DFT results

Calculations on AgPN2 (No. 122) (external pressure of 12 GPa) with PBEsol (remark: without LO-TO splitting) yield an ω_max(Γ) of 1116 1/cm.

Calculations on delafossite ScCuO2 (No. 166) with r²SCAN+D3(BJ)-ATM (remark: without LO-TO splitting) yield an ω_max(Γ) of 707 1/cm.

Calculations on CdInAlSe3Te (No. 1) (ε = +3.6% along [100], all other strain components zero) with PBEsol (remark: without LO-TO splitting) yield an ω_max(Γ) of 343 1/cm.

Calculations on the lanthanum gallium silicide LaGaSi2 (No. 164) with r²SCAN (remark: without LO-TO splitting) yield an ω_max(Γ) of 325 1/cm.